First-principles data

* O1 Re3 Ta3(110) surface (Fd-3m): DFT (r2SCAN) E_surf 2.6 J/m²
* Ca2Ta2C3 (C2/m): DFT (r2SCAN) (remark: the magnetic order is undecided) largest site-resolved magnetic moment 0.03 μB, magnetic polarization J 0.04 T, magnitude of the spin polarization at the Fermi level 1 %
* Er5 Ge3 Os1 (P6₃/mcm): DFT (r2SCAN) E_f -0.7 eV atom⁻¹
* CaZr3N3H (Pm-3m): DFT (r2SCAN) mean atomic volume 13 Å^3/atom
* Sr4ZrTiGe2O12 (P3221): hybrid DFT (HSE06) theoretical band-gap energy 4.2 eV
* Mg13Cd7Zn14GeSe35 (P1): HSEsol net magnetic moment μ 0.0 μB/atom
* Sb2TeS2 (R3m): r2SCAN+rVV10 ΔE for the lowest-energy site swap of two unlike atoms 0.86 eV
* Ba2 Ga1 Ge1 N1 (P2₁/m): hybrid DFT (HSE06) theoretical band-gap energy 0.4 eV